DFT results

Formula & System & Theory & Remark & Adsorption energy relative to that on the clean surface (positive = destabilized) [eV] \\
\hline
NH3 adsorbed on the Mo(110) surface with 2.3 preadsorbed EtCp ligands per nm² & A = 1.75 nm² & r²SCAN+rVV10//rev-vdW-DF2 & the same calculation in rev-vdW-DF2 missed its lab check on clean surfaces; the clean surface's cell may differ in width & 0.56 \\